r2SCAN-D4//ωB97X-D3(BJ) predicts that the gas-phase reaction of MoO2I2 with (CH3)3CNH2 giving MoO2((CH3)3CNH)I and HI (remark: the same calculation in ωB97M-V missed its lab check on transition metals' reaction enthalpies) has a ΔH_rxn at 298 K of 18.1 kJ/mol.
PW6B95-D3(BJ)//ωB97X-D3(BJ) predicts that the gas-phase protolysis Ta(NH2)I4 + NH3 → Ta(NH2)2I3 + HI (remark: the same calculation in ωB97M-V missed its lab check on transition metals' reaction enthalpies) has a ΔH_rxn at 298 K of 37.8 kJ/mol.